Calculated properties

Ni thermal ALD on Ni(111) with Ni(CH₂CHCH₂)₂ as the precursor and O₂ as the co-reactant, doses: 10 Pa for 2 s then 100 Pa for 10 s, with 5 s purges by a mean-field microkinetic model on r²SCAN+rVV10//rev-vdW-DF2 (worse than guessing on published processes) (remark: this model missed its lab check; the growth of metal is probably false, as such processes give oxides; the model has no sink for the precursor's carbon, so any that stays limits growth; no sign that the precursor is stable; saturation is unsure, as dense layers rebuild the surface) -> highest temperature of the ALD window, scanned from 50 to 400 °C 325 °C
baddeleyite-type hafnium oxide, Ba(Hf)–W(Hf) center, charge -1, spin 1/2, about C1 symmetry, nucleus: Hf with 7 O at 2.04 to 2.30 Å, 3.4 Å from the atom with the most spin by HSE06 (remark: hardly checked against measurements for such a metal; the isotropic part lacks core polarization) -> ¹⁷⁷Hf HFC principal value Aii (lowest in magnitude) 24.3 MHz, intermediate-magnitude principal value of the ¹⁷⁷Hf hyperfine tensor 25.2 MHz, ¹⁷⁷Hf A-tensor eigenvalue of largest magnitude 27.9 MHz
bare (111)-oriented silver surface, ordered monolayer of the phosphonic acid C12H24F3O3P (R-PO(OH)2 → RPO3H* + ½ H2, R = 12,12,12-trifluorododecyl), 3.47 × 10¹⁴ molecules/cm², 1 per cell by rev-vdW-DF2 (remark: this kind of calculation missed its lab check; such changes were mostly too negative) -> coating-induced work function change 0.66 eV
Co transport along the Σ9 (114) symmetric [11̄0]-tilt grain boundary in face-centered cubic Cu by r2SCAN (remark: this method missed its lab check) -> substitutional cobalt energy relative to the most stable cobalt state there 0.00 eV, energy of the Co_Cu–v_Cu pair above the most favourable Co configuration there 0.88 eV, energy penalty for Co as an interstitial or interstitialcy relative to its most stable state there 1.75 eV
SiH3NMe2 on the bare GaP(110) surface, undissociated, 0.80 molecules/nm² by r²SCAN+rVV10 -> total Bader charge summed over the adsorbate atoms, net of nuclear charge 0.08 e, E_vac(after adsorption) − E_vac(before adsorption) -0.90 eV
Rh(111) with no preadsorbed species, band of the in-plane vibration of H bonded to three Rh (the higher in wavenumber of 2 such; one mode per cell) at the reacting site before the step Me* + H* → CH4 (earlier: CH4 dissociates at a bond to H), in-plane cell area of 1.0 nm² by rev-vdW-DF2 (remark: not checked against measurements) -> IIR per cell (E ⊥ surface) 0.0 km/mol
β-Si₃N₄(0001) surface with 6.0 NH₂/nm² and 6.0 NH/nm², reaction N-SiH2I* + NH2 → N-SiH2(NH2)* + I (ligand's substitution by a radical; following N-H* + SiH2I2 → N-SiH2I* + HI; the grafted Si is bonded to one NH of the surface), in-plane supercell area of 1.50 nm² by r²SCAN+rVV10 (remark: the products apart lie too high, without the free I atom's spin-orbit coupling) -> zero-point energy correction to the reaction energy (separated reactants to separated products) 0.18 eV
α-cristobalite SiO₂(101) surface with 4.9 single silanol groups per nm², band of the symmetric Mo-Cl stretch of Cl bonded to Mo (one mode per cell) at the reacting site before the step O-MoCl4* + BEt3 → O-MoEtCl3* + BEt2Cl (earlier: MoCl5 binds at O-H and loses Cl as HCl), in-plane cell area of 1.6 nm² by rev-vdW-DF2 -> mean bond distance of the stretching bonds 2.262 Å
diffusion of the pair of substitutional Mg and a vacancy on Al sites along the Σ5 (210)[001] symmetric tilt grain boundary in L12 Al3Sc by RPBE (remark: not checked against measurements) -> segregation energy relative to the same defect in bulk Al₃Sc (negative = favourable) -0.97 eV
SiMe3Cl adsorbed on fluorinated monoclinic ZrO2(001), with 7.5 bridging F per nm², undissociated, 0.93 molecules/nm² by r²SCAN+rVV10 (remark: at best metastable, as a reacted form is lower in r2SCAN+rVV10) -> E_def(surface) 0.12 eV, distortion energy of the adsorbate, E_dist,ads 0.04 eV, interaction energy of adsorbate and substrate frozen in their adsorbed geometries -0.96 eV, Ec^nl contribution to E_ads -0.37 eV
regular aluminum-oxygen bond near the interface of amorphous Al₂O₃ on amorphous SiO₂, 0.6 Å into the amorphous Al2O3 from interface 1, total charge 0, reaction: among the atoms of Al-O + HF, a step that breaks Al-O, Al-O, Al-F and O-H and forms Al-F, Al-F, O-H and O-H by RPBE (remark: one path at one site in one model; a more direct path may be much lower; not checked against measurements) -> relative energy of the transition state (zero: separated neutral site and HF gas molecule) 2.12 eV
the reactant complex of the gas-phase protolysis Ga(CH3O)2F + CH3OH → Ga(CH3O)3 + HF, singlet by ωB97M-V//ωB97X-D3(BJ) (remark: not checked against measurements) -> enthalpy relative to the separated reactants at 298 K -88.8 kJ mol⁻¹
zincblende zinc sulfide (space group F4̄3m), Agᵢ by DD-RSH-CAM (remark: a lower state may be missing; less sure for a partly filled d or f shell; this method missed its lab check) -> charge-state transition level (+1/-1) referenced to the VBM 3.85 eV, charge-state transition level (+1/-1) under the CBM 0.24 eV
Ni(CH2CHCH2)2 adsorbed on Ni/Si-terminated NiSi(111) precovered with 5.2 CH3 per nm², 1.16 nm² cell by RPBE//rev-vdW-DF2 (remark: the same calculation in rev-vdW-DF2 missed its lab check on clean surfaces; it binds differently on the clean surface) -> change in E_ads with respect to the pristine surface (positive = less strongly bound) 2.13 eV
interstitial N₂ molecule in amorphous In-Ga-Zn oxide (In:Ga:Zn = 2:3:1), averaged over sites lining the voids by DD-PBE0 + transition-state theory with r²SCAN prefactors (remark: a learned potential made the glass; not checked against measurements; a lower hop is often missed; one hop doesn't show how mobile it is) -> log10 of the hop frequency (s⁻¹) of N₂ over its lowest migration barrier at 100 °C, q = 0 -16.2, log10 of the hop frequency (s⁻¹) of N₂ over its lowest migration barrier at 250 °C, q = 0 -8.0, log10 of the hop frequency (s⁻¹) of N₂ over its lowest migration barrier at 400 °C, q = 0 -3.4
HfSiO₄ (hafnium silicate) (space group I4₁/amd), Al(Si)–F(O) center, ground-state structure at each charge state q by DD-r²SCAN (remark: not checked against measurements) -> relaxation volume ΔV_rel of the +1 charge state, Fermi energy at the valence band edge 5.0 Å³, relaxation volume at charge +1, Fermi level at the bottom of the conduction band 8.9 Å³
H interstitial near the amorphous HfO₂/monolayer WS₂ interface, depth 0.4 Å in 1L-WS₂ (from interface 2), 1 O neighbours at q = +1, 1 Hf neighbours at q = -1 by HSE06+D3(BJ) (remark: one site in one model; a metastable level; this method missed its lab check; includes rebonding) -> ε_vert(0 → -1) − E_VBM(monolayer WS₂) 1.87 eV, relaxation energy after the vertical transition from charge 0 to -1 0.63 eV, ε_vert(-1 → 0) − E_VBM(monolayer WS₂) 0.22 eV, relaxation energy after the vertical transition from charge -1 to 0 1.03 eV, ΔQ (0/-1) 5.2 amu^½ Å
unsupported (100) nanosheet comprising 6 cationic layers of orthorhombic Pca21-Hf₀.₅Zr₀.₅O₂, 2 H₂O adsorbed for every 26 Å² of each face, alternately stacked Hf and Zr planes, polar direction parallel to c by one-shot HSE06 on r²SCAN+rVV10 orbitals and geometries (remark: not checked against measurements; sensitive to the arrangement of H; the k-mesh can miss a band edge) -> electron affinity of the negative polar surface 1.48 eV
bare GaAs(110), surface As atom (bonded to 3 Ga, and to B of the adsorbate; 0.3 Å below the adsorbate-free surface's top heavy atom) beside intact adsorbed BCl3, coverage 0.74 per nm² by PBEsol ΔSCF on r²SCAN+rVV10 geometries (remark: its lab check passed, but had no case like this; its calibration, in a metal, may not carry over) -> EB(As 3d5/2) (adsorbate-free surface E_vac = 0, calibrated to one experimental line) 46.19 eV
nitrided SiO₂ film on the Si(001) substrate, O atom (bonded to 1 P at 1.63 Å and 1 Si at 1.64 Å with an angle of 135°; bonded to the added P; 5.6 Å into the amorphous SiO2 from the other interface) at a Si dangling bond (backed by three O) with P in place of the Si (charge 0; 5.9 Å into the amorphous SiO2 from the interface) in a stack by HSE06 ΔSCF (remark: atoms' shifts narrowly missed their lab check; one small model of the interface) -> change in the same atom's O 1s binding energy on introducing the defect -0.01 eV
hydroxylated (111) surface of bixbyite-type Y₂O₃ with a bridging OH coverage of 3.1 nm⁻², surface Y atom (bonded to 5 O, and to N of the adsorbate; 1.3 Å below the adsorbate-free surface's top heavy atom; one of 2 alike) beside the adsorbed product of the step O-H* + Ti(NMe2)4 → O-Ti(NMe2)3* + HNMe2, areal coverage of 0.52 per square nanometer by HSE06 ΔSCF on r²SCAN+rVV10 geometries (remark: its lab check passed, but had no case like this; its calibration, in a metal, may not carry over; the product may have lower forms; less sure for a transition metal in a compound) -> EB(Y 3d5/2) (adsorbate-free surface E_vac = 0, calibrated to one experimental line) 160.16 eV
gaseous AlCl2(dmae), name: dichloro(2-dimethylaminoethoxo)aluminium by G0W0@ωB97X-D3(BJ)//ωB97X-D3(BJ) (remark: not checked against measurements) -> electron binding energy of occupied level 14, numbered downward from the highest with degenerate levels taken together 16.2 eV, electron binding energy of occupied level 15, numbered downward from the highest with degenerate levels taken together 17.1 eV, electron binding energy of occupied level 16, numbered downward from the highest with degenerate levels taken together 17.7 eV, electron binding energy of occupied level 17, numbered downward from the highest with degenerate levels taken together 18.1 eV, electron binding energy of occupied level 18, numbered downward from the highest with degenerate levels taken together 20.3 eV, electron binding energy of occupied level 19, numbered downward from the highest with degenerate levels taken together 22.1 eV
gaseous Cr(C2H4)(CO)4⁻, doublet, anion of: tetracarbonyl(ethylene)chromium by ωB97X-D3(BJ) -> minimum stockholder (Hirshfeld) spin population summed over C and O of one carbonyl ligand -0.02, maximum Hirshfeld spin population on a single CO ligand 0.22
non-crystalline In-Zn oxide of metal composition In:Zn = 1:2, mean spectrum of 56 random O atoms, no defects, spectrum broadened by 1 eV and calibrated in energy to the experimental ZnO peak by r²SCAN with half a core hole (remark: such values missed their lab check; a learned potential made the glass) -> X-ray absorption onset E_onset at the O K edge (0.25 Mb criterion) 531.49 eV, E_centroid (O K-edge XAS, 528–548 eV) 538.56 eV, 1st peak energy in O K-XANES (of 2 peaks) 534.3 eV, absorption peak position E_peak at the O K edge (peak 2 of 2) 537.5 eV